Q: What does a collision-limit estimate on ωB97M(2)//PBE0-D3(BJ) give for the gas-phase reaction [InCl2(OMe)]2 → 2 InCl2(OMe) (remark: not checked against measurements)?
A: The common logarithm of an upper bound on the high-pressure-limit rate constant in s⁻¹ at 200 °C is -6.4, the common logarithm of an upper bound on the high-pressure-limit rate constant in s⁻¹ at 300 °C is -1.7 and the common logarithm of an upper bound on the high-pressure-limit rate constant in s⁻¹ at 400 °C is 1.6.

Q: What does a collision-limit estimate on ωB97M(2)//PBE0-D3(BJ) give for the gas-phase reaction BiCl2(NMe2) → BiCl2 + NMe2 (remark: not checked against measurements)?
A: The common logarithm of an upper bound on the high-pressure-limit rate constant in s⁻¹ at 200 °C is -2.5, the common logarithm of an upper bound on the high-pressure-limit rate constant in s⁻¹ at 300 °C is 1.3 and the common logarithm of an upper bound on the high-pressure-limit rate constant in s⁻¹ at 400 °C is 3.9.

Q: What does a collision-limit estimate on CCSD(T)//PBE0-D3(BJ) give for the gas-phase reaction HfHCl3 → HfHCl2 + Cl (remark: not checked against measurements)?
A: The common logarithm of an upper bound on the high-pressure-limit rate constant in s⁻¹ at 200 °C is -40.2, the common logarithm of an upper bound on the high-pressure-limit rate constant in s⁻¹ at 300 °C is -30.2 and the common logarithm of an upper bound on the high-pressure-limit rate constant in s⁻¹ at 400 °C is -23.1.

Task: estimate the a collision-limit estimate on PBE0-D3(BJ) result for the gas-phase reaction As(NMe2)3 → As(NMe2)2 + NMe2 (remark: not checked against measurements).
Answer: common logarithm of an upper bound on the high-pressure-limit rate constant in s⁻¹ at 200 °C -4.4, common logarithm of an upper bound on the high-pressure-limit rate constant in s⁻¹ at 300 °C -0.1 and common logarithm of an upper bound on the high-pressure-limit rate constant in s⁻¹ at 400 °C 2.9

Q: What does a collision-limit estimate on ωB97M(2)//PBE0-D3(BJ) give for the gas-phase reaction MnCp(CO)2(thf) → MnCp(CO)2 + THF (thf: tetrahydrofuran) (remark: not checked against measurements; far from the other functionals; a ground state's spin is unsure)?
A: The common logarithm of an upper bound on the high-pressure-limit rate constant in s⁻¹ at 200 °C is 2.1, the common logarithm of an upper bound on the high-pressure-limit rate constant in s⁻¹ at 300 °C is 5.3 and the common logarithm of an upper bound on the high-pressure-limit rate constant in s⁻¹ at 400 °C is 7.5.

Q: What does a collision-limit estimate on ωB97M(2)//PBE0-D3(BJ) give for the gas-phase reaction Ag(acnac) → Ag + acnac (acnac: 4-methylamino-3-penten-2-onato) (remark: not checked against measurements)?
A: The common logarithm of an upper bound on the high-pressure-limit rate constant in s⁻¹ at 200 °C is -8.0, the common logarithm of an upper bound on the high-pressure-limit rate constant in s⁻¹ at 300 °C is -3.7 and the common logarithm of an upper bound on the high-pressure-limit rate constant in s⁻¹ at 400 °C is -0.6.

Q: What does a collision-limit estimate on r2SCAN-D4//PBE0-D3(BJ) give for the gas-phase reaction InEt → In + Et (remark: not checked against measurements; spin-orbit coupling is treated only roughly)?
A: The common logarithm of an upper bound on the high-pressure-limit rate constant in s⁻¹ at 200 °C is -2.3, the common logarithm of an upper bound on the high-pressure-limit rate constant in s⁻¹ at 300 °C is 0.9 and the common logarithm of an upper bound on the high-pressure-limit rate constant in s⁻¹ at 400 °C is 3.2.

Task: estimate the a collision-limit estimate on r2SCAN-D4//PBE0-D3(BJ) result for the gas-phase reaction B(iBu)3 → B(iBu)2 + iBu (remark: not checked against measurements).
Answer: common logarithm of an upper bound on the high-pressure-limit rate constant in s⁻¹ at 200 °C -20.3, common logarithm of an upper bound on the high-pressure-limit rate constant in s⁻¹ at 300 °C -12.9 and common logarithm of an upper bound on the high-pressure-limit rate constant in s⁻¹ at 400 °C -7.8

Task: estimate the a collision-limit estimate on PBE0-D3(BJ) result for the gas-phase reaction GeH3I → GeH3 + I (remark: not checked against measurements).
Answer: common logarithm of an upper bound on the high-pressure-limit rate constant in s⁻¹ at 200 °C -14.0, common logarithm of an upper bound on the high-pressure-limit rate constant in s⁻¹ at 300 °C -8.7 and common logarithm of an upper bound on the high-pressure-limit rate constant in s⁻¹ at 400 °C -5.0

Task: estimate the a collision-limit estimate on ωB97M-V//PBE0-D3(BJ) result for the gas-phase reaction Co(CO)2(NO)(NH3) → Co(CO)2(NO) + NH3 (remark: not checked against measurements; spin-contaminated).
Answer: common logarithm of an upper bound on the high-pressure-limit rate constant in s⁻¹ at 200 °C 7.6, common logarithm of an upper bound on the high-pressure-limit rate constant in s⁻¹ at 300 °C 9.4 and common logarithm of an upper bound on the high-pressure-limit rate constant in s⁻¹ at 400 °C 10.5

Q: What does a collision-limit estimate on r2SCAN-D4//PBE0-D3(BJ) give for the gas-phase reaction HfCl3(OMe) → HfCl3 + OMe (remark: not checked against measurements)?
A: The common logarithm of an upper bound on the high-pressure-limit rate constant in s⁻¹ at 200 °C is -35.6, the common logarithm of an upper bound on the high-pressure-limit rate constant in s⁻¹ at 300 °C is -26.2 and the common logarithm of an upper bound on the high-pressure-limit rate constant in s⁻¹ at 400 °C is -19.5.

Task: estimate the a collision-limit estimate on PBE0-D3(BJ) result for the gas-phase reaction MoEt4 → MoEt3 + Et (remark: not checked against measurements).
Answer: common logarithm of an upper bound on the high-pressure-limit rate constant in s⁻¹ at 200 °C -5.9, common logarithm of an upper bound on the high-pressure-limit rate constant in s⁻¹ at 300 °C -1.3 and common logarithm of an upper bound on the high-pressure-limit rate constant in s⁻¹ at 400 °C 1.9